DFT results

reaction Ru(cyclo[C(CHCH3)CHCHCHCH])(dmpd)* → Ru(dmpd)* + cyclo[C(CHCH3)CHCHCHCH]* on Ru(0001), dmpd: 2,4-dimethylpentadienyl | rev-vdW-DF2 | transition-state imaginary-mode wavenumber with immobile slab atoms, sign dropped 50 cm^-1 | net adsorbate charge at the transition state from Bader analysis -0.76 e | ΔZPE‡ (forward) 0.03 eV